Q: What does HSE give for Hg3SSeTe [Cm]?
A: The calculated band gap Eg is 0.0 eV.

Q: What does HSE03 give for HfMoB2 [Amm2] (lattice parameters set to TaMoB2 values)?
A: The calculated band gap Eg is 0.0 eV.

Task: estimate the HSE result for Ta2NbSb [P42/mmc].
Answer: calculated band gap Eg 0.0 eV

Task: estimate the HISS result for CrMo4 [R-3m].
Answer: calculated band gap Eg 0.0 eV

Task: estimate the HSE result for CuO [P42/mmc].
Answer: calculated band gap Eg 0.0 eV

Q: What does r²SCAN give for ordered CdS0.5Te0.5 [Pmn21] (at p = 1 GPa)?
A: The calculated band gap Eg is 0.9 eV.

Q: What does r²SCAN give for BaGeAs2O8 [C2/m] (-3% (001) biaxial strain)?
A: The calculated band gap Eg is 4.0 eV.

Task: estimate the HSE06+D3(BJ) result for PN2Br5 [P1].
Answer: calculated band gap Eg 2.8 eV

Q: What does HSE give for BaMgPt2In [I-4m2] (lattice parameters set to BaMgPt2Al values)?
A: The calculated band gap Eg is 0.0 eV.

Task: estimate the TASK result for GeSi2 [I41/amd] (-2% uniaxial strain along [100]).
Answer: calculated band gap Eg 0.8 eV

Task: estimate the HSE result for Ba3Hf2TiO9 [P-3m1].
Answer: calculated band gap Eg 4.3 eV

Q: What does LDA give for YGa2AlN4 [Pm]?
A: The calculated band gap Eg is 1.3 eV.